First-principles data

| Compound | Symmetry | System | Theory | Density of states within about 0.4 eV of the Fermi energy [states/eV per atom] |
|---|---|---|---|---|
| orthorhombic ScTaC2 | Pmmn, #59 | - | vdW-DF-cx | 0.159 |
| trigonal palladium ditelluride (PdTe2) | P-3m1, #164 | Ca atom occupying a Pd lattice site, site fraction 1/9 | hybrid DFT (HSE06) | 0.369 |